Calculated properties

With r2SCAN+rVV10, we obtain for a surface Ge atom (bonded to 3 Ge, and to As of the adsorbate; 0.4 Å below the adsorbate-free surface's top heavy atom) beside reacted AsH3 (split into AsH2 (on Ge) and H (on Ge)) on Ge(100)-p(2×2) (clean, buckled dimers) (coverage 0.78 per nm²) (remark: other products may be lower) a minimum bond distance r_min(Ge–Ge) of 2.46 angstrom, a Ge-Ge bond length (max) of 2.59 angstrom and a distance from surface Ge to the bonded As atom of the adsorbate of 2.46 angstrom.